Calculated properties

[DFT (PBEsol)] SiO2 (P6_322), shear strain of +2.25% between the [11-20] and [1-100] directions: ΔE vs. the undeformed cell = 1.013 meV/atom, shear stress = 0.969 GPa
[mBEEF] W4Nb3 (R-3m): density of states within about 0.2 eV of the Fermi energy = 0.456 states/eV per atom
[hybrid DFT (HSE06)] In5N3P2 (R3m): volume = 19.1 Å^3/atom
[DFT (r2SCAN)] BaIn2 (P6/mmm): density of states within about 0.2 eV of the Fermi energy = 0.580 states/eV per atom, avg. Fermi velocity vF = 4.146 10⁵ m/s, VRH shear modulus G = 21.45 GPa, polycrystalline Young's modulus (Hill) = 52.73 GPa, C11 = 76.06 GPa, C12 = 23.94 GPa